According to r2SCAN+rVV10, PrNpO2I2 [#99] has a mean net atomic charge of Pr from Bader analysis of 2.11 e, a mean net atomic charge of Np from Bader analysis of 2.03 e, a mean net atomic charge of O from Bader analysis of -1.37 e and a mean net atomic charge of I from Bader analysis of -0.70 e. According to r2SCAN meta-GGA, K3BiHg2O6 (potassium bismuth mercury oxide) [#12] has a mean net atomic charge of K from Bader analysis of 0.84 e, a mean net atomic charge of Bi from Bader analysis of 2.48 e, a mean net atomic charge of Hg from Bader analysis of 0.92 e and a mean net atomic charge of O from Bader analysis of -1.14 e. According to r2SCAN meta-GGA, intermetallic Sc2Ag4Zn3 [#69] has a mean net atomic charge of Sc from Bader analysis of 1.57 e, a mean net atomic charge of Ag from Bader analysis of -0.55 e and a mean net atomic charge of Zn from Bader analysis of -0.31 e. According to r2SCAN meta-GGA, HfMn3Pt12 [P4/mmm] has a mean net atomic charge of Hf from Bader analysis of 2.00 e, a mean net atomic charge of Mn from Bader analysis of 1.12 e and a mean net atomic charge of Pt from Bader analysis of -0.45 e. At the r2SCAN+rVV10 level, C15H13Cl3N3NdO [#2] shows a mean net atomic charge of N from Bader analysis of -1.34 e, a mean net atomic charge of H from Bader analysis of 0.18 e, a mean net atomic charge of Nd from Bader analysis of 2.20 e, a mean net atomic charge of C from Bader analysis of 0.20 e, a mean net atomic charge of O from Bader analysis of -1.25 e and a mean net atomic charge of Cl from Bader analysis of -0.76 e. According to r2SCAN+U, Y-211 (Y211) has a mean net atomic charge of Ba from Bader analysis of 1.54 e, a mean net atomic charge of Y from Bader analysis of 2.19 e, a mean net atomic charge of Cu from Bader analysis of 1.07 e and a mean net atomic charge of O from Bader analysis of -1.40 e. At the r2SCAN+rVV10 level, Cs3AcU2S9 [P-3m1] shows a mean net atomic charge of Cs from Bader analysis of 0.83 e, a mean net atomic charge of Ac from Bader analysis of 2.07 e, a mean net atomic charge of U from Bader analysis of 2.19 e and a mean net atomic charge of S from Bader analysis of -0.99 e. At the r2SCAN+rVV10 level, BaSrCu3 [P3m1] shows a mean net atomic charge of Ba from Bader analysis of 0.82 e, a mean net atomic charge of Sr from Bader analysis of 0.66 e and a mean net atomic charge of Cu from Bader analysis of -0.49 e. According to r2SCAN meta-GGA, Au8Sb (gold antimonide) [#139] has a mean net atomic charge of Au from Bader analysis of -0.08 e and a mean net atomic charge of Sb from Bader analysis of 0.63 e. According to r2SCAN meta-GGA, intermetallic Zr4TiBi [#15] has a mean net atomic charge of Zr from Bader analysis of 0.47 e, a mean net atomic charge of Ti from Bader analysis of -0.42 e and a mean net atomic charge of Bi from Bader analysis of -1.45 e. At the r2SCAN meta-GGA level, BaGa2 [Imma] shows a mean net atomic charge of Ba from Bader analysis of 1.13 e and a mean net atomic charge of Ga from Bader analysis of -0.57 e. At the r2SCAN meta-GGA level, La3Ga4Ge4 (lanthanum gallium germanide) [#10] shows a mean net atomic charge of La from Bader analysis of 1.45 e, a mean net atomic charge of Ga from Bader analysis of -0.19 e and a mean net atomic charge of Ge from Bader analysis of -0.90 e. According to r2SCAN meta-GGA, Sr2Ga2Si (strontium gallium silicide) [#12] has a mean net atomic charge of Sr from Bader analysis of 1.33 e, a mean net atomic charge of Ga from Bader analysis of -0.80 e and a mean net atomic charge of Si from Bader analysis of -1.06 e. At the r2SCAN+rVV10 level, Ag2Hg2I3 (silver mercury iodide) [#12] shows a mean net atomic charge of Ag from Bader analysis of 0.30 e, a mean net atomic charge of Hg from Bader analysis of 0.20 e and a mean net atomic charge of I from Bader analysis of -0.33 e. At the r2SCAN meta-GGA level, intermetallic TaNb6Ru5 [#65] shows a mean net atomic charge of Ta from Bader analysis of -0.03 e, a mean net atomic charge of Nb from Bader analysis of 0.99 e and a mean net atomic charge of Ru from Bader analysis of -1.18 e. According to r2SCAN meta-GGA, intermetallic Y4Mg3Ag10 [#64] has a mean net atomic charge of Y from Bader analysis of 1.69 e, a mean net atomic charge of Mg from Bader analysis of 1.49 e and a mean net atomic charge of Ag from Bader analysis of -1.12 e.